Simulation summary

We ran PBE0-D3(BJ)//ωB97X-D3(BJ) on the gas-phase dissociative ionization e⁻ + AlMe(PH3) → Al(PH3) + CH3⁺ + 2 e⁻ (remark: not checked against measurements) and found that its minimum energy thermochemically required for the reaction at 0 K is 12.65 eV. When I in place of one Ru atom in the top plane of the Ru(0001) surface (I relaxes off the site) is calculated with rev-vdW-DF2, the I height above the topmost atoms of the clean surface is 1.29 angstrom, the shift of I from its lattice site is 1.29 angstrom, the I–Ru NN distance is 3.03 angstrom, the QTAIM charge of I is -0.18 e and the maximum relaxation distance of any host atom is 0.07 angstrom.